- AuHf4N2Sn [P-6m2, no. 187]: SevenNet-l3i5 (machine-learned potential) bulk modulus K 160 GPa